gamma-triphosphorus pentanitride (Imm2) by r²SCAN => G 129 GPa, Young's modulus E 299 GPa